First-principles data

PBE predicts that α-elemental magnesium ((11-20)-plane biaxial strain: -1.6%) has a density of states N(E) averaged over approximately E_F ± 0.2 eV of 0.379 states/eV per atom.
rev-vdW-DF2 predicts that trigonal GeSc4Te7 in P-3m1 (ε_biax = +1.6% in the (0001) plane, all other strains zero) has a CBM effective mass of 0.65 mₑ.